DFT results

Calculations on InAlS2O in C2 with PBEsol yield an average distance between O and its 2 nearest neighbours of 1.976 Å and an average distance between S and its 2 nearest neighbours of 2.377 Å.
Calculations on Sr2HfZrS5O in No. 8 with LDA yield an average distance between O and its 2 nearest neighbours of 2.045 Å and an average distance between S and its 2 nearest neighbours of 2.491 Å.